B2 FeCo (under 7.5 GPa pressure) was studied in r2SCAN, where its average DOS within approximately ±0.2 eV of the Fermi level equals 0.366 states/eV per atom, its spin polarisation in the vicinity of the Fermi level equals -25.46 % and its max. atomic spin moment ms equals 3.045 Bohr magnetons. In experiments on FeCo (Pm-3m) at ambient pressure, the ordered moment is 2.8 μB (for Fe, ordered alloy, approximate, neutron diffraction and magnetization).
A free-standing 2D crystal of TaSeS was studied in PBE, where its average DOS within approximately ±0.2 eV of the Fermi level equals 0.769 states/eV per atom.
Within GFN1-xTB (tight binding), ordered Sn0.1Ge0.9 [Imm2] is found to have an average DOS within approximately ±0.2 eV of the Fermi level of 0.027 states/eV per atom, a Hill-averaged shear modulus GH of 31.44 GPa and an isotropic Young's modulus in the Voigt–Reuss–Hill (VRH) scheme of 81.90 GPa.
ordered NiGe0.5Si0.5 [Pmn2_1] (+2% (010) biaxial strain, out-of-plane dimension fixed) was studied in PBEsol, where its average DOS within approximately ±0.2 eV of the Fermi level equals 0.286 states/eV per atom, its strain energy per atom equals 10.75 meV per atom and its average in-plane stress (σxx + σyy)/2 (tensile > 0) equals 6.572 GPa.